Simulation summary

Calculations on the reaction O-H* + O-Hf(C5H5)(NMe2)2* → (O)2Hf(C5H5)(NMe2)* + HNMe2 (later ligand exchange; following O-H* + HfCp(NMe2)3 → O-Hf(C5H5)(NMe2)2* + HNMe2; the grafted Hf is bonded to two O and one OH of the surface) on monoclinic HfO2(001) ALD starting surface with 7.6 bridging hydroxyls (OH) per nm² (1.06 nm² cell) with r²SCAN+rVV10 (remark: not checked against measurements) yield a reaction energy with products at infinite separation of 0.20 eV, a ΔEr at the best site identified, products at infinite separation of 0.06 eV, a reaction energy ΔE before by-product desorption, products adsorbed of -1.15 eV and a desorption energy of the volatile product of 1.35 eV.
With rev-vdW-DF2, we obtain for the CH3NC(CH3)NCH2 + O → CH3NC(CH3)NCH + OH reaction with all species adsorbed on Ru(10-15) a length of the breaking C-H bond in the transition state of 1.49 Å, a transition-state H–O distance for the bond being formed of 1.18 Å, a TS imaginary mode frequency with a frozen slab (absolute value) of 1258 cm-1, a q_Bader(ads) at the TS of -1.20 e and an E_ZPE(TS) − E_ZPE(IS) of -0.17 eV.
Calculations on the Li(i) defect in ZnInGaO4 (R3m) (with the pure elements as reservoirs) with r²SCAN with HSE06 band edges (remark: a lower state may be missing; not checked against measurements) yield a formation energy with the Fermi level at midgap of -2.14 eV and a stable charge state q at midgap EF of 1 e.
Calculations on dissociation of adsorbed CH3NCH into CH2NCH* and H* on Si-terminated NiSi2(111) with harmonic transition-state theory on rev-vdW-DF2 (remark: this method missed its lab check on barriers) yield a log10 of the rate constant of the forward reaction in s⁻¹ at 200 °C of 2.2, a log10 of the rate constant of the forward reaction in s⁻¹ at 300 °C of 4.0 and a log10 of the rate constant of the forward reaction in s⁻¹ at 400 °C of 5.2.
With r²SCAN+rVV10//rev-vdW-DF2, we obtain for the reaction CH2NH* → CH2N* + H* on Co/Si-terminated CoSi(100) (remark: not checked against measurements; the slab's lower magnetic state isn't used) a reaction energy with each species adsorbed separately of 0.63 eV.
With B2GP-PLYP-D3(BJ)//ωB97X-D3(BJ), we obtain for gaseous CuCp(C2H4) (name: (cyclopentadienyl)(ethylene)copper) (remark: not checked against measurements) an IE_v of 7.58 eV and an adiabatic ionization energy of 7.48 eV.
With PBEsol ΔSCF on r²SCAN+rVV10 geometries, we obtain for a surface Mo atom (bonded to O and 10 Mo, and to O of the adsorbate; 1.1 Å below the adsorbate-free surface's top heavy atom) beside reacted HCOOH (split into CHO2 (on Mo) and H (on O)) on p(2×1)-O/Mo(110) (0.5 ML, threefold hollow) (coverage 0.89 per nm²) (remark: other products may be lower) a Mo 3d5/2 core-level binding energy relative to EF (calibrated against one experimental peak) of 228.23 eV and a Mo 3d5/2 relative binding energy (substrate line set to zero) of 0.34 eV.
Calculations on an O atom (neighbours Zn at 2.10 Å (which has 6 O), In at 2.11 Å (6 O), In at 2.20 Å (5 O), In at 2.28 Å (6 O)) in amorphous In-Ga-Zn oxide (In:Ga:Zn = 2:1:2) (defect-free, quenched sample 4, 1 eV broadening, energy scale calibrated to ZnO's measured peak) with LAK with a full core hole on r²SCAN geometries (remark: not checked against measurements; a learned potential made the glass) yield an O K-edge XANES peak height (absolute cross section, peak 1 of 5) of 0.82 Mb, an O K-edge XAS peak cross-section (peak 2 of 5) of 0.79 Mb, an oxygen K-edge X-ray absorption cross section at peak 3 of 5 of 0.70 Mb, a maximum cross-section of the 4th of 5 peaks in the O K-edge absorption spectrum of 0.75 Mb and a maximum cross-section of the 5th of 5 peaks in the O K-edge absorption spectrum of 0.32 Mb.
Calculations on a Si dangling bond (backed by three Si, a model of the Pb1 centre) with added O near the interface of Si(001)/SiO2 interface (0.7 Å into the Si from interface 2) with HSE06 (remark: one site in one model; the site was built around H, so may be tight; a lower structure may be missing; the passivant also bonds to other atoms; the defect moves or rebonds away from this site; not checked against measurements) yield a binding energy Eb referenced to an isolated O atom, positive for a bound state, with the defect charge unchanged at +1 of 6.10 eV and a binding energy relative to an isolated O atom with the Fermi level at the Si valence band maximum (positive = bound) of 5.96 eV.
Calculations on Al(CH3)3 on a clean Co(0001) slab (coverage 1.19 per nm², reacted: split into AlCH3 (on Co) and 2 × CH3 (on Co), 2 Al-C bonds opened) with r²SCAN+rVV10 (remark: this method missed its lab check) yield a reactive adsorption energy (against half a free Al2Me6 molecule) of -1.83 eV.
With PBE0-D3(BJ)/SMD//B3LYP-D4, we obtain for the aqueous cleavage of the Si-O bond of Si(OH)3-OAl(OH)2(H2O) (a cluster model of a silicate of Al) by HF with H3O⁺ (3 further explicit waters, etchant at 1 mol/L, its parts already together, associative path) (remark: this method missed its lab check; includes the metal's uptake of water; the metal may hold too few waters; forms with a further bridge, which can be much lower, were left out) a Gibbs energy change ΔG for forming the prereaction complex from the separated reactants at 25 °C of -43.5 kJ mol⁻¹, a ΔG of TS1 for Si-F bond formation at 25 °C with respect to the separate reactants of 5.3 kJ mol⁻¹, a ΔG for forming the first intermediate, an adduct, from the separate reactants at 25 °C of -0.4 kJ mol⁻¹, a Gibbs free energy of the second transition state (H transfer) relative to the separated reactants at 25 °C of 11.5 kJ mol⁻¹, a Gibbs free energy of the second intermediate (adduct) relative to the separated reactants at 25 °C of -13.9 kJ mol⁻¹ and a G_rel of the 3rd TS (Si-O bond-breaking step, T = 25 °C, zero at isolated reactants) of -0.6 kJ mol⁻¹.
Calculations on F in place of one Mo atom 3.1 Å below the Si-terminated tetragonal MoSi2(112) surface (F relaxes off the site) with r²SCAN+rVV10 on rescaled rev-vdW-DF2 geometries (remark: the same calculation in rev-vdW-DF2 missed its lab check on pure metals) yield a formation energy of substitutional F on the Mo site relative to HF(g) − 1/2 H2(g) and Mo(s) of 3.71 eV and an E_segr from a like site at 5.0 Å depth to this site (negative if exothermic) of -0.80 eV.
With r²SCAN-D4//ωB97X-D3(BJ), we obtain for the gas-phase dissociative ionization e⁻ + tBuCl → CH3CCl(CH2)CH3 + H⁺ + 2 e⁻ (parent molecule: tert-butyl chloride) a thermodynamic energy threshold E_thr at 0 K of 17.67 eV.
Calculations on an In atom (bonded to 5 O; to 6 O without the defect; 2.46 Å from the defect) at an O vacancy holding one H (charge -1; as H on metal; the missing O was bonded to 2 In and 2 Zn; nearest metals Zn at 1.5 Å, Zn at 2.1 Å, In at 2.5 Å, In at 2.5 Å and In at 2.9 Å) in a-In–Ga–Zn–O with cation ratio In:Ga:Zn = 2:1:1 with r2SCAN (remark: not checked against measurements; a learned potential made the glass; it may ionize in a larger cell; metals trap two of the electrons, and in HSE06 such forms are almost never as stable as charge +1; includes a lasting rearrangement of the glass; without the cell's charged background, about 0.2 eV higher per unit of positive charge; with the core hole its sign may differ) yield an initial-state In 1s binding energy relative to the average for indium in the defect-free film of 0.19 eV and an initial-state In 1s core-level binding energy shift relative to the same atom in the defect-free structure of 0.27 eV.
Calculations on wurtzite GaN alloyed with Sc at 25% of the cation sites ((0001) film at +1% biaxial strain, one quasi-random Ga36Sc12N48 cell, uniform polarization reversal through the layered hexagonal structure) with PBEsol (remark: the same calculation in r2SCAN+rVV10 missed its lab check; real films switch at far lower fields) yield a theoretical intrinsic coercivity from the steepest slope of the polarization-reversal path, forward of 24.9 MV/cm and a theoretical intrinsic coercivity from the steepest slope of the polarization-reversal path, backward of 25.1 MV/cm.
With transition-state theory on r²SCAN+rVV10, we obtain for bis(ethylcyclopentadienyl)ruthenium adsorbed on a full inhibitor layer of pivalic acid (bound by tBuCOOH + OH* → C5H9O2* + H2O; 2.8 per nm²), less one molecule per cell, on a-SiO2 with an OH site density of 4.1 sites/nm² (1.45 nm² cell, gas at 10 Pa) (remark: not checked against measurements; one patch of a glass that a learned potential made; the slab has a lower form; with estimated vibrations) a log10 of the fractional coverage of physisorbed or chemisorbed intact molecules in equilibrium with the gas at 250 °C, not counting reactions of -6.0.
Calculations on the NH3 + I → NH2 + HI reaction with all species adsorbed on Ir(111) with harmonic transition-state theory on r²SCAN+rVV10//rev-vdW-DF2 (remark: the same calculation in rev-vdW-DF2 missed its lab check on barriers; no saddle, and the path may rise further) yield a log10 of the forward rate coefficient in s⁻¹ per surface site at 200 °C, for unit coverages of the reactants of -15.7, a log10 of the forward rate coefficient in s⁻¹ per surface site at 300 °C, for unit coverages of the reactants of -10.5, a log10 of the forward rate coefficient in s⁻¹ per surface site at 400 °C, for unit coverages of the reactants of -6.8 and a 300 °C reverse rate constant per site at unit coverages, log10(k/s⁻¹) of 8.1.
With rev-vdW-DF2, we obtain for the band of the torsion of SH bonded to Ge (one mode per cell) on Ge(100)-(2×1), with one SH and one H on each dimer, and every SH on the same side of the row (1.3 nm² cell) (remark: not checked against measurements) an out-of-plane IR intensity per cell of 0.1 km/mol.
Calculations on C2 adsorbed on Al-terminated γ-TiAl(110) with optB88-vdW//rev-vdW-DF2 (remark: the same calculation in rev-vdW-DF2 missed its lab check) yield a formation energy referenced to gas-phase CH4 and H2 of 2.73 eV.
With r²SCAN+rVV10, we obtain for zinc-blende Al0.67Sc0.33N doped with 12.5% Zn on the cation sublattice and compensated by 4.17% vacancies on the N sublattice (stress-free, one quasi-random Al26Sc16Zn6N46 cell) an effective coordination number of aluminum of 3.9, a d_mean(Al), bond length of 1.906 Å, an effective coordination number of scandium of 3.8, a d_mean(Sc), bond length of 2.070 Å, an effective coordination number of zinc of 3.2 and a d_mean(Zn), bond length of 1.963 Å.
With r2SCAN, we obtain for interstitial hydrogen at an intrinsic stacking fault on the (111) plane of AlAs (F-43m) (charge +1) a Bader charge of H at the lowest-energy site in the fault of -0.44 e, a shortest interatomic distance from H at its lowest-energy position in the fault of 1.541 Å, a Bader charge on H in the bulk-like region far from the fault of -0.46 e and a shortest bond length of H in the bulk-like region away from the fault of 1.54 Å.
Calculations on the N(i) defect in zinc-blende GaAs (F-43m) (charge -1, no free-carrier scattering, 1e20 defects/cm³, 300 K, relaxation-time approximation) with HSE06 (partly with r²SCAN force constants) + T-matrix and Boltzmann transport (remark: the same calculation in r2SCAN missed its lab check on dopants that give free carriers; the defect's scattering is probably a little low; from a small supercell, whose images affect the defect strongly; rough, as an atom is too loosely held to be harmonic) yield a phonon frequency at 50% thermal conductivity accumulation of 2.2 THz and a MFP at the 50% point of the phonon thermal conductivity accumulation function of 76 nm.
Calculations on shear displacement of 1/2[1-10] across the (111) slip plane in GaSb (F-43m) (in the shuffle set) with r2SCAN yield a magnitude of the slip vector of 4.336 Å.
Calculations on the reaction Ru(tmm)(CO)3 → Ru(tmm)(CO)2* + CO (Ru(tmm)(CO)3 = tricarbonyl(trimethylenemethane)ruthenium) at a full inhibitor layer of 1,2,4-triazole (bound by triazole + NH2* → C2H2N3* + NH3; 3.4 per nm²), less one molecule per cell, on a-Si3N4 slab terminated by NH2 (4.3 nm⁻²) and NH (4.3 nm⁻²) (1.16 nm² cell) with HSE06-D3(BJ)//r²SCAN+rVV10 (remark: not checked against measurements; its edge-sharing tetrahedra may be unusually reactive; one patch of a glass that a learned potential made; the slab has a lower form) yield an energy of the transition state with respect to the separated reactants of 1.22 eV, an Ea from the adsorbed state of 2.02 eV, a change in transition-state energy due to the inhibitor (inhibited − uninhibited, most favorable site on each) of 0.38 eV, a ΔE, separated reactants → adsorbed products of 0.49 eV and an overall reaction energy, separated reactants to separated products of 0.74 eV.